When a free-standing (110) film of 2 cation layers cut from tetragonal (P42/nmc) Hf0.5Zr0.5O2 (indexed on a 3.6 × 3.6 × 5.2 Å cell, Hf and Zr in alternate planes, bare, held to its symmetry) is calculated with one-shot HSE06 on r2SCAN+rVV10 orbitals and geometries (remark: not checked against measurements; keeps its phase only while its symmetry is held; the k-mesh can miss a band edge), the ionisation potential averaged over the two faces is 7.84 eV, the electron affinity averaged over both surfaces is 5.18 eV and the calculated VBM–CBM gap (counting any surface states) is 2.65 eV.

We ran one-shot HSE06 on r2SCAN+rVV10 orbitals and geometries on a free-standing (010) film of 4 cation layers cut from polar orthorhombic (Pca21) HfO2 (polar axis c, bare) (remark: this method missed its lab check; it may have no barrier to the lower form; only metastable; the k-mesh can miss a band edge) and found that its ionization energy from the bulk VBM averaged over both surfaces is 8.61 eV.

We ran HSE06 on r2SCAN+rVV10 geometries on a vacuum-separated ZrO$_{2}$ (101) slab containing 8 cation planes and constructed from the non-centrosymmetric orthorhombic structure (space group Pca2_1) (polar axis c, with 1 × (O²⁻ added on the positive face and O²⁻ taken off on the negative face) per 37 Å² cell) (remark: this method missed its lab check; the k-mesh can miss a band edge) and found that its bulk-referenced ionization potential of the positively polarized surface is 7.44 eV and its ionisation energy I from bulk E$_{v}$ at the surface with negative bound charge is 6.10 eV.